DFT results

A surface O atom (bonded to Si, and to Mo of the adsorbate; 0.4 Å below the adsorbate-free surface's top heavy atom) beside the adsorbed product of the step O-Mo(NtBu)2(NMe2)* + H2S → O-Mo(NtBu)2(SH)* + HNMe2 (earlier: Mo(NtBu)2(NMe2)2 binds at O-H and loses NMe2 as HNMe2) on hydroxylated α-cristobalite SiO2(101) (single silanols, 4.9 OH/nm²) (adsorbed at an areal density of 0.61/nm²) was studied in HSE06 ΔSCF on r2SCAN+rVV10 geometries (remark: its lab check passed, but had no case like this; the product may have lower forms), where its EB(O 1s) (adsorbate-free surface E_vac = 0, calibrated to one experimental line) equals 536.74 eV and its EB(O 1s) − EB(substrate O 1s) equals -1.21 eV.
A surface O atom (bonded to H and Ta, and to Ta of the adsorbate; level with the adsorbate-free surface's top heavy atom) beside the adsorbed product of the step O-Ta(NMe2)4* + H2O → O-Ta(NMe2)3(OH)* + HNMe2 (earlier: Ta(NMe2)5 binds at O-H and loses NMe2 as HNMe2) on Ta2O5 (amorphous, 4.7 surface OH per nm²) (adsorbed at an areal density of 0.79/nm²) was studied in PBEsol ΔSCF on r2SCAN+rVV10 geometries (remark: its lab check passed, but had no case like this; one small patch, and a learned potential made the glass; the surface is metastable, as it has a lower form; the product may have lower forms), where its EB(O 1s) (adsorbate-free surface E_vac = 0, calibrated to one experimental line) equals 536.83 eV and its EB(O 1s) − EB(substrate O 1s) equals 1.49 eV.